First-principles data

ωB97X-D3(BJ) run on gaseous Si(vinyl)F2⁺, singlet, cation of: difluoro(vinyl)silicon finished: Hirshfeld charge q(Si) = 0.91 e, Hirshfeld charge on the vinyl group = 0.27 e, Hirshfeld partial charge on each fluorine atom = -0.09 e
ωB97X-D3(BJ) run on gaseous Si(tBu)F3⁺, doublet, cation of: (tert-butyl)trifluorosilane finished: Hirshfeld charge q(Si) = 0.72 e, Hirshfeld charge q(tBu) = 0.65 e, Hirshfeld partial charge on each fluorine atom = -0.12 e, unpaired spin population on silicon from Hirshfeld analysis = 0.19, Hirshfeld spin population on the tert-butyl ligand = 0.73, Hirshfeld spin population ρ_spin of each F = 0.03